Simulation summary

cubic OsSiV6 [No. 200] by r²SCAN => total magnetic moment per atom 0.00 μB/atom
wurtzite CdSe [P63mc], interstitial N by r2SCAN, against HSE06's band edges => donor level below the CBM 0.61 eV, acceptor ionization energy 1.52 eV, min(E_T − E_V, E_C − E_T) for the deepest defect level 0.61 eV